Within r2SCAN and HSE06, KCu$_{2}$(SO$_{4}$)$_{2}$(OH)$_{2}$ (space group C2/m, no. 12) is found to have a highest infrared-active longitudinal optical mode frequency of 3631 1/cm.